DFT results

formula, symmetry, case, functional, remark, result
Sc2TeSe, R3m, "P substituting for Te, 1 in 7", PBEsol, -, density of states within about 0.4 eV of the Fermi level 0.392 states/eV per atom
Cs2GeBr4ClI, I4mm, -, PBEsol, -, hole mass (harmonic mean over directions) 0.748 m_e; shear modulus (Hill average) 6.08 GPa; Young's modulus (Hill average) 15.40 GPa; elastic constant C11 19.31 GPa; elastic constant C12 5.12 GPa; elastic constant C13 8.63 GPa
HfZr2SnSe8, P-3m1, "V substituting for Hf, 1 in 4", r2SCAN, doubtful, net spin moment of the cell 1.031 μB
In2PSb, P3m1, "substitutional Si on the P site, 1 in 9", PBEsol, -, density of states within about 0.4 eV of the Fermi level 0.137 states/eV per atom
Ba2La2ZnW2O12, R-3, "neutral native W interstitial, 38-atom cell", r2SCAN, doubtful, largest spin moment on one atom 1.129 μB
intermetallic Sr2Pd2Ga, Immm, -, LDA+SOC, -, density of states within about 0.2 eV of the Fermi level 0.504 states/eV per atom
WRu5Al4, P4/mmm, -, r²SCAN+SOC, -, density of states within about 0.4 eV of the Fermi level 0.637 states/eV per atom
HfFePtAl, F-43m, "(110) surface, 4.4 Å film", PBEsol, -, density of states within about 0.2 eV of the Fermi level 0.808 states/eV per atom; largest spin moment on one atom 1.127 μB
intermetallic ScMoCr4, F-43m, "substitutional Co on the Cr site, 6.25% Co", r2SCAN, -, lattice constant a 6.877 Å; mean distance from the doped site to its 6 nearest neighbours 2.450 Å; change in volume per atom -0.543 %
1T-NbS2, -, -, rVV10, -, density of states within about 0.4 eV of the Fermi level 0.558 states/eV per atom; shear modulus (Hill average) 29.78 GPa; Young's modulus (Hill average) 73.69 GPa; elastic constant C11 146.3 GPa; elastic constant C12 33.53 GPa; elastic constant C13 15.04 GPa
KFeAgF6 (potassium iron silver fluoride), C2, "neutral F-site vacancy (site 3 of 3), 27-atom cell, from the pure elements", HSE06, "doubtful: the cells may be in different spin or electronic states, so their differences needn't come from the stated change", defect formation energy 1.94 eV
VNbO4 (vanadium niobium oxide), P-42_1m, -, PET-OMat-S (machine-learned potential), -, bulk modulus 194 GPa